First-principles data

Compound; Symmetry; Case; Theory; Result
Li2TaNbO6; R3; +0.8% biaxial strain in the (0001) plane; PBEsol; "hole mass (harmonic mean over directions) 2.150 m_e; energy relative to the unstrained cell 0.808 meV/atom; mean in-plane stress, positive in tension 1.773 GPa"
monoclinic ordered Zr0.5Ti0.5O2; P2/c; (010) in-plane biaxial strain of +2%, no out-of-plane cell relaxation; PBEsol; mean electron effective mass 0.73 m_e